Calculations on trigonal Ga2 Mn1 Rh3 in No. 164 with HSEsol yield a net magnetic moment of 0.80 μB per atom.

With DFT-r2SCAN, we obtain for a (0001)-cut slab of Co3 Fe2 (≈10-Å-thick layer, film plane {111} in the underlying cubic frame, outermost Fe exchanged for Ni) a net magnetic moment of 1.38 μB per atom.

With DFT-PBEsol, we obtain for a (11-20)-cut slab of Co1 Fe6 (≈10-Å-thick layer, film plane {321} in the underlying cubic frame, outermost Fe exchanged for Ru) a net magnetic moment of 2.01 μB per atom.

Calculations on the (110) surface of Ti2CrRh in P4/mmm (10.6 Å film) with DFT-r2SCAN yield a net magnetic moment of 0.45 μB per atom.

Calculations on a (110)-cut slab of Ir1 Ru1 Sc2 (approximately 9 Å thick, with Co on the outermost Ir sites) with DFT-HSE06 yield a net magnetic moment of 0.27 μB per atom.

With r2SCAN+rVV10, we obtain for orthorhombic Mn1 P4 Sc2 Ti3 Zr2 in No. 35 a net magnetic moment of 0.14 μB per atom.

With DFT-PBEsol, we obtain for a (100) film of FeCo4Ge (about 15 Å thick (on the ordered crystal's own axes), with Ir for the outermost Co) a net magnetic moment of 1.06 μB per atom.

With DFT (LDA), we obtain for the (11-20) surface of Mn2AuN in R-3m (8.6 Å film) a net magnetic moment of 1.15 μB per atom.

With DFT-r2SCAN, we obtain for tetragonal Hf1 Mn2 Nb1 in No. 123 a net magnetic moment of 0.13 μB per atom.

Calculations on a tetragonal Al4 Ni3 Ti1(100) slab in No. 139 (t<sub>film</sub> = 7.7 Å) with HSEsol yield a net magnetic moment of 0.29 μB per atom.

With DFT-HSE06, we obtain for a (11-20)-cut slab of C1 Mn2 Zn1 (thickness ≈ 8 Å, indices referred to the ordered cell, Cu substituted for the outermost Mn) a net magnetic moment of 0.78 μB per atom.

With rev-vdW-DF2, we obtain for CrOCl in Pmmn a net magnetic moment of 1.00 μB per atom.